Calculated properties

Sn$_3$CuO$_4$ (space group I4mm, tetragonal), sheet, 2-layer slab by rev-vdW-DF2 → density of states within about 0.2 eV of the Fermi energy 0.249 states/eV per atom, spin polarisation near the Fermi level 12.59 %, max. atomic spin moment m$_s$ 0.283 Bohr magnetons
nickel oxide (NiO), (001) film, film thickness ~10 Å by GGA-PBEsol (remark: doubtful) → length of lattice vector a 2.897 Å, average nearest-neighbor distance 1.970 Å, thickness excluding van der Waals radii 8.489 Å